Computed values

Compound	Symmetry	Functional	Atomic volume [Å³ per atom]
Al2 Ir3 Ta1	P4/mmm, tetragonal	r²SCAN+D3(BJ)-ATM	14